Task: estimate the OFR2 result for rhombohedral ScLaAsTe (R3m).
Answer: volume per atom 26.4 A^3/atom

Q: What does DFT (r2SCAN) give for hcp Cd (P6$_{3}$/mmc) (ε_[11$\bar{2}$0] = -1.5%, uniaxial) (remark: doubtful: two programs disagree under PBEsol)?
A: The c-axis length is 5.744 angstrom and the average Poisson strain is 0.765 %.
Experiment gives unstrained Cd (hexagonal, P63/mmc) a = 2.97, c = 5.61 Å.

Q: What does hybrid DFT (HSE06) give for triclinic Zn$_{2}$GaSbSO$_{5}$ (P1)?
A: The computed smallest direct gap is 1.846 eV.

Task: estimate the r2SCAN+rVV10+SOC result for Ge4SSeTe2 (R3m) (remark: doubtful: the gap is so narrow that the bands may be inverted).
Answer: hole effective mass (harmonic mean over directions) 0.232 m_e

Task: estimate the hybrid DFT (HSE06) result for monoclinic GaAlS$_{2}$Se (Cm).
Answer: maximum zone-centre vibrational frequency of the computational cell 438.8 cm^-1

Task: estimate the hybrid DFT (HSE06) result for Sc4PSb3 (Cmmm).
Answer: volume per atom 23.5 A^3/atom

Task: estimate the MS-B86bl result for tetragonal Cu$_{4}$RhPtMg$_{2}$ (I4/mmm).
Answer: volume per atom 13.4 A^3/atom

Task: estimate the DFT (r2SCAN) result for Cu2GaAlSe2S2 (P1).
Answer: volume per atom 20.0 A^3/atom